Simulation summary

[GGA-PBE] tetragonal LiAg2Al in P4/mmm, ordered, space group P4/mmm, 33% unlike pairs (remark: doubtful): electronic DOS in a window of about ±0.4 eV centered on the Fermi energy = 0.292 states/eV per atom, energy relative to the ordered Fm-3m structure = 76.69 meV/atom